DFT results

1. TiIrSn in F-43m: DFT-r2SCAN sizes of spin moments (with spin-orbit coupling, Ti) 0.51 μB, net spin moment (with spin-orbit coupling) 0.81 μB per formula unit
2. Ca2Pd6InB in C2/m: DFT-r2SCAN absorption of a small sphere in water (400 to 700 nm) 21 μm²/μm³, absorption of a small sphere in water (700 to 1350 nm) 6.8 μm²/μm³
3. HfRhPt4 in C2/m: DFT-r2SCAN nearest neighbours (Pt–Pt) 2.78 Å, nearest neighbours (Hf–Rh) 2.79 Å
4. Mg2AgAl in No. 47: DFT-r2SCAN absorption of a small sphere in water (400 to 700 nm) 7.3 μm²/μm³, absorption of a small sphere in water (700 to 1350 nm) 2.0 μm²/μm³